{"compound": "ordered Ga0.2Al0.8As0.2Sb0.8", "space_group": "#160", "method": "DFT (PBEsol)", "remark": "without LO-TO splitting", "highest optical phonon frequency at Γ [cm-1]": 350}
{"compound": "manganese disilicide (MnSi2)", "space_group": "#140", "method": "HSE06 hybrid DFT", "remark": "without LO-TO splitting", "highest optical phonon frequency at Γ [cm-1]": 416}